Calculated properties

| formula | symmetry | theory | remark | result |
|---|---|---|---|---|
| CaFeMnGe2 | I-4m2, No. 119 | PBEsol | without LO-TO splitting | top optical phonon 292 cm-1 |
| LiTe | P-1 | HSE06 | - | density 4.051 g/cm³; mean distance to the nearest neighbour 2.794 Å; lattice constant a 4.753 Å; lattice constant b 4.904 Å; lattice constant c 5.927 Å; mean distance from the Te site to its 7 nearest neighbours 2.948 Å |